Simulation summary

Within r2SCAN, hafnium nitride (Hf5N2) (space group R-3m, no. 166) is found to have a root-mean-square band velocity at E_F of 2.95 10⁵ m/s, an a-axis plasma energy ħω_p of 3.52 eV, a b-axis plasma frequency of 3.52 eV and a plasma energy along the c direction of 3.35 eV.

Within r2SCAN, Lu2Pd3Ga intermetallic (space group P-3m1, no. 164) is found to have a root-mean-square band velocity at E_F of 5.99 10⁵ m/s, an a-axis plasma energy ħω_p of 4.91 eV, a b-axis plasma frequency of 4.91 eV and a plasma energy along the c direction of 5.53 eV.

Within r2SCAN, titanium rhenium silicide (TiReSi) (space group P-62m, no. 189) is found to have a root-mean-square band velocity at E_F of 3.79 10⁵ m/s, an a-axis plasma energy ħω_p of 1.74 eV, a b-axis plasma frequency of 1.74 eV and a plasma energy along the c direction of 3.15 eV.

Li4Nb3TeO12 (space group P1, no. 1) was studied in r2SCAN, where its root-mean-square band velocity at E_F equals 2.93 10⁵ m/s, its a-axis plasma energy ħω_p equals 1.78 eV, its b-axis plasma frequency equals 1.82 eV and its plasma energy along the c direction equals 1.58 eV.

Within r2SCAN, KPd2Pb (space group P63/mmc) is found to have a root-mean-square band velocity at E_F of 7.22 10⁵ m/s, an a-axis plasma energy ħω_p of 5.24 eV, a b-axis plasma frequency of 5.24 eV and a plasma energy along the c direction of 1.46 eV.

Within r2SCAN, titanium tantalum germanide (Ti2TaGe2) (space group P4/mbm, no. 127) is found to have a root-mean-square band velocity at E_F of 3.97 10⁵ m/s, an a-axis plasma energy ħω_p of 3.07 eV, a b-axis plasma frequency of 3.07 eV and a plasma energy along the c direction of 3.81 eV.

tantalum vanadium silicide (TaVSi4) (space group P2, no. 3) was studied in r2SCAN, where its root-mean-square band velocity at E_F equals 3.22 10⁵ m/s, its a-axis plasma energy ħω_p equals 2.45 eV, its b-axis plasma frequency equals 3.56 eV and its plasma energy along the c direction equals 2.42 eV.

cesium molybdenum selenide (CsMo6Se7) (space group R-3, no. 148) was studied in r2SCAN, where its root-mean-square band velocity at E_F equals 1.28 10⁵ m/s, its a-axis plasma energy ħω_p equals 1.05 eV, its b-axis plasma frequency equals 1.05 eV and its plasma energy along the c direction equals 0.38 eV.

Ba6Bi6O17 (space group Immm) was studied in r2SCAN, where its root-mean-square band velocity at E_F equals 4.34 10⁵ m/s, its a-axis plasma energy ħω_p equals 1.65 eV, its b-axis plasma frequency equals 2.35 eV and its plasma energy along the c direction equals 1.20 eV.

Y4GeTe3 (space group Cmmm) was studied in r2SCAN, where its root-mean-square band velocity at E_F equals 5.68 10⁵ m/s, its a-axis plasma energy ħω_p equals 3.29 eV, its b-axis plasma frequency equals 3.34 eV and its plasma energy along the c direction equals 3.49 eV.

Mg3Ag (space group P63/mmc) was studied in r2SCAN, where its root-mean-square band velocity at E_F equals 11.21 10⁵ m/s, its a-axis plasma energy ħω_p equals 6.99 eV, its b-axis plasma frequency equals 6.99 eV and its plasma energy along the c direction equals 7.06 eV.

Within r2SCAN, platinum germanide (Pt5Ge) (space group C2/m, no. 12) is found to have a root-mean-square band velocity at E_F of 2.86 10⁵ m/s, an a-axis plasma energy ħω_p of 3.40 eV, a b-axis plasma frequency of 2.90 eV and a plasma energy along the c direction of 2.88 eV.